DFT results

monoclinic (P21/c) ZrO2 with La on 6.25% of the cation sites and compensating vacancies on 1.56% of the O sites, with the dopants filling adjacent cation planes in turn, normal to the polar phase's c axis (stress-free, Zr30La2O63 cell) was studied in r2SCAN+rVV10, where its effective coordination number of La equals 5.8, its mean bond length of La equals 2.328 Å, its effective coordination number of Zr equals 6.7, its mean bond length of Zr equals 2.145 Å, its effective coordination number of O equals 3.4 and its mean bond length of O equals 2.151 Å.